Calculated properties

We ran r2SCAN meta-GGA on NbWC (01-12) in No. 156 and found that its surface energy per unit area is 2.80 J/m2.